HSE gives the (Cu<sub>i</sub>–Si<sub>Hf</sub>) defect complex in baddeleyite-type hafnium dioxide (lowest-energy structure taken separately for each charge) (remark: the supercell may bias an open shell's anisotropy; not checked against measurements) a (+3/+2) charge transition level above the VBM at -1.5% hydrostatic volume change of 0.609 eV, a (+3/+2) charge transition level above the VBM at +1.5% hydrostatic volume change of 0.719 eV, a (+3/+2) charge transition level above the VBM at -2% biaxial strain in the (001) plane of 0.613 eV, a (+3/+2) charge transition level above the VBM at +2% biaxial strain in the (001) plane of 0.788 eV, a defect level E(+3/+2) − E<sub>v</sub>, uniaxially stressed along [100] to -1% strain of 0.638 eV and a defect level E(+3/+2) − E<sub>v</sub>, uniaxially stressed along [100] to +1% strain of 0.672 eV. HSE predicts that the (N<sub>O</sub>–F<sub>O</sub>) defect complex in monoclinic zirconium oxide (lowest-energy structure taken separately for each charge) (remark: the pair may not be bound; the supercell may bias an open shell's anisotropy; its two charges lie on unlike sites or axes; not checked against measurements) has a (+3/0) charge transition level above the VBM at -1.5% hydrostatic volume change of 1.640 eV, a (+3/0) charge transition level above the VBM at +1.5% hydrostatic volume change of 1.679 eV, a (+3/0) charge transition level above the VBM at -2% biaxial strain in the (001) plane of 1.732 eV, a (+3/0) charge transition level above the VBM at +2% biaxial strain in the (001) plane of 1.661 eV, a defect level E(+3/0) − E<sub>v</sub>, uniaxially stressed along [100] to -1% strain of 1.673 eV and a defect level E(+3/0) − E<sub>v</sub>, uniaxially stressed along [100] to +1% strain of 1.637 eV. HSE predicts that a Sc<sub>La</sub> center in hexagonal lanthanum(III) oxide (space group P-3m1, No. 164) (lowest-energy structure taken separately for each charge) (remark: the supercell may bias an open shell's anisotropy; not checked against measurements) has a (+1/0) charge transition level above the VBM at -1.5% hydrostatic volume change of 0.541 eV, a (+1/0) charge transition level above the VBM at +1.5% hydrostatic volume change of 0.599 eV, a (+1/0) charge transition level above the VBM at -2% biaxial strain in the (001) plane of 0.443 eV, a (+1/0) charge transition level above the VBM at +2% biaxial strain in the (001) plane of 0.588 eV, an ε(+1/0) − E<sub>VBM</sub> for the lowest-energy orientation under [100] uniaxial stress at -1% strain of 0.531 eV and an ε(+1/0) − E<sub>VBM</sub> for the lowest-energy orientation under [100] uniaxial stress at +1% strain of 0.569 eV. HSE gives a Zn<sub>Al</sub> center in aluminium nitride (lowest-energy structure taken separately for each charge) (remark: not checked against measurements) a (+1/0) charge transition level above the VBM at -1.5% hydrostatic volume change of 0.119 eV, a (+1/0) charge transition level above the VBM at +1.5% hydrostatic volume change of 0.138 eV, a (+1/0) charge transition level above the VBM at -2% biaxial strain in the (001) plane of 0.354 eV, an ε(+1/0) − E<sub>VBM</sub> for the lowest-energy orientation under [100] uniaxial stress at -1% strain of 0.199 eV and an ε(+1/0) − E<sub>VBM</sub> for the lowest-energy orientation under [100] uniaxial stress at +1% strain of 0.126 eV. HSE gives a Sb<sub>Al</sub> center in α-aluminium oxide (space group R-3c, No. 167) (lowest-energy structure taken separately for each charge) (remark: not checked against measurements) a (+2/0) charge transition level above the VBM at -1.5% hydrostatic volume change of 4.284 eV, a (+2/0) charge transition level above the VBM at +1.5% hydrostatic volume change of 4.169 eV, a (+2/0) charge transition level above the VBM at -2% biaxial strain in the (001) plane of 4.423 eV, a (+2/0) charge transition level above the VBM at +2% biaxial strain in the (001) plane of 3.832 eV, a defect level E(+2/0) − E<sub>v</sub>, uniaxially stressed along [100] to -1% strain of 4.258 eV and a defect level E(+2/0) − E<sub>v</sub>, uniaxially stressed along [100] to +1% strain of 4.155 eV. HSE predicts that a Ti<sub>Si</sub> center in β-trisilicon tetranitride (space group P6<sub>3</sub>/m, No. 176) (lowest-energy structure taken separately for each charge) (remark: the supercell may bias an open shell's anisotropy; not checked against measurements) has a (-1/-2) charge transition level above the VBM at -1.5% hydrostatic volume change of 5.444 eV, a (-1/-2) charge transition level above the VBM at +1.5% hydrostatic volume change of 5.348 eV, a (-1/-2) charge transition level above the VBM at +2% biaxial strain in the (001) plane of 5.290 eV, an ε(-1/-2) − E<sub>VBM</sub> for the lowest-energy orientation under [100] uniaxial stress at -1% strain of 5.373 eV and an ε(-1/-2) − E<sub>VBM</sub> for the lowest-energy orientation under [100] uniaxial stress at +1% strain of 5.331 eV. HSE predicts that interstitial N next to interstitial N in wurtzite GaN (space group P63mc) (in its lowest form at each charge) (remark: not checked against measurements) has a (+2/+1) charge transition level above the VBM at -1.5% hydrostatic volume change of 1.752 eV, a (+2/+1) charge transition level above the VBM at +1.5% hydrostatic volume change of 1.797 eV, a (+2/+1) charge transition level above the VBM at -2% biaxial strain in the (001) plane of 1.686 eV, a (+2/+1) charge transition level above the VBM at +2% biaxial strain in the (001) plane of 1.718 eV, an ε(+2/+1) − E<sub>VBM</sub> for the lowest-energy orientation under [100] uniaxial stress at -1% strain of 1.696 eV and an ε(+2/+1) − E<sub>VBM</sub> for the lowest-energy orientation under [100] uniaxial stress at +1% strain of 1.738 eV.